compound & symmetry & measured & functional & remark & result \\
\hline
Cd4BeTe5 & I-4 & - & r²SCAN and r²SCAN+rVV10 & - & ε_inf 7.47; lattice contribution to the static dielectric constant 2.90; refractive index n 2.73; optical anisotropy Δn 0.014; sub-bandgap reflectance 0.215; electronic part of the polarisability (αel) 51.6 Å³ per formula unit \\
Hg2Ni2OF6 & Fd-3m & - & hybrid DFT (HSE06) & - & ε_inf 3.22; refractive index n 1.79; optical anisotropy Δn 0.000; sub-bandgap reflectance 0.081; electronic part of the polarisability (αel) 14.1 Å³ per formula unit \\
TlCu2TaS4 & Ama2 & - & DFT (r2SCAN) & has imaginary modes & ε_inf 6.00; refractive index n 2.45; optical anisotropy Δn 0.143; sub-bandgap reflectance 0.177; electronic part of the polarisability (αel) 28.1 Å³ per formula unit; wavenumber of the highest-lying longitudinal polar phonon 436 cm-1 \\
Ca2ZnPN & P21/m & - & DFT (r2SCAN) & - & ε_inf 7.29; lattice contribution to the static dielectric constant 8.79; refractive index n 2.70; optical anisotropy Δn 0.323; sub-bandgap reflectance 0.211; electronic part of the polarisability (αel) 15.1 Å³ per formula unit \\
Ba2CaSi4B2O14 & I-42m & - & hybrid DFT (HSE06) & - & ε_inf 2.61; refractive index n 1.61; optical anisotropy Δn 0.007; sub-bandgap reflectance 0.055; electronic part of the polarisability (αel) 25.7 Å³ per formula unit \\
NaAlSi3O8 & P-1 & refractive index 1.53 (albite, at 589 nm, single listed index), size of the birefringence 0.008 (albite, single crystal, at 589 nm, maximum birefringence) & hybrid DFT (HSE06) & - & ε_inf 2.31; refractive index n 1.52; optical anisotropy Δn 0.011; sub-bandgap reflectance 0.043; electronic part of the polarisability (αel) 12.0 Å³ per formula unit \\
PtSeS & P3m1 & - & r²SCAN and r²SCAN+rVV10 & - & ε_inf 18.8; lattice contribution to the static dielectric constant 1.64; refractive index n 4.34; optical anisotropy Δn 0.930; sub-bandgap reflectance 0.391; electronic part of the polarisability (αel) 12.1 Å³ per formula unit \\
NiIn2SnO6 & R3 & - & hybrid DFT (HSE06) & - & ε_inf 4.20; refractive index n 2.05; optical anisotropy Δn 0.046; sub-bandgap reflectance 0.118; electronic part of the polarisability (αel) 14.6 Å³ per formula unit \\